Calculated properties

Crystal; Symmetry; Functional; Electron effective mass [m_0]
Sr3Sc2Si3O12; Ia-3d, No. 230; DFT-r2SCAN; 0.86
MgHgTe2; I-42d, No. 122; r2SCAN+rVV10; 0.14
CsScP2Se3S4; C2; r2SCAN+rVV10; 0.62
AcPuN2Br; P21/m, No. 11; DFT-r2SCAN; 14.00